Simulation summary

Crystal  Space group  Case  Functional  Result  experiment
Rb2AgInBr6  #225  -  SCAN  calculated band-gap energy 0.5 eV  -
SnGeSi3  #160  neutral vacant Si site (site 5 of 6), 30-atom supercell  r2SCAN meta-GGA  density of states within about 0.4 eV of the Fermi energy 0.200 states/eV per atom  -
TiPdSi2  P21/m  -  DFT (PBEsol)  shortest nearest-neighbor distance 2.331 Å  -
InGaAl2N4  #8  (010) surface, slab thickness = 6.4 Å  DFT (PBEsol)  surface energy 1.8 J m-2  -
TiTaRu2  #123  (110) surface, slab thickness = 4.3 Å  r2SCAN meta-GGA  work function φ 4.4 eV  -
TaS2  #166  substitutional Cl impurity at the S site (site 2 of 2), 1 out of 16  DFT-LDA  density of states within about 0.4 eV of the Fermi energy 0.469 states/eV per atom  -
SrAgSF  #129  (100) surface, slab thickness = 6.1 Å  HSE06@PBE  calculated band-gap energy 1.6 eV  -
bcc Fe  #229  (001) surface, slab thickness = 7.1 Å  DFT (PBE)  surface energy 2.5 J m-2  Fe (Im-3m): mean surface energy = 2.1 J/m² (generally measured just below the melting point)